Ta_W–H_ad complex in free-standing monolayer 2H-WSe2 | rev-vdW-DF2 (remark: the same atoms are lower as another defect; such values missed their lab check) | (0/-1) thermodynamic transition level above the valence band edge 1.75 eV | (0/-1) thermodynamic transition level below the conduction band edge -0.15 eV | CTL (0/-1) w.r.t. vacuum -3.57 eV | (-1/-2) thermodynamic transition level above the valence band edge 2.09 eV | (-1/-2) thermodynamic transition level below the conduction band edge -0.49 eV | CTL (-1/-2) w.r.t. vacuum -3.22 eV
4H-SiC (space group P63mc), Pt interstitial, net spin moment: 0 μB for charge +2, 1 μB for charge +1 | DFT-HSE06 | (+2/+1) thermodynamic transition level above the valence band edge 0.69 eV | (+2/+1) thermodynamic transition level below the conduction band edge 2.45 eV